Calculated properties

Crystal  Space group  Functional  Remark  Volume [Å³ per atom]
GaScN2  P-4m2  PET-OMAD-S (machine-learned potential)  -  12.8
Pd₂Pt₂Ru₃Mn  Pmmm  MACE-MPA-0 (machine-learned potential)  not the ground state  14.5